When monoclinic InSe (C2/m) is calculated with r2SCAN+SOC, the intrinsic S at T = 600 K (DOS scattering model) is -324 μV K⁻¹ and the intrinsic S at T = 900 K (DOS scattering model) is -225 μV K⁻¹.
We ran r2SCAN+rVV10 on PdBi2 (I4/mmm) and found that its Pd RMS displacement per axis at 0 K is 0.049 angstrom and its Bi RMS displacement per axis at 0 K is 0.038 angstrom.